First-principles data

crystal & space group & method & computed E$_{g}$ [eV] \\
\hline
ScTe$_{4}$ & P4/mcc & WC & 0.00 \\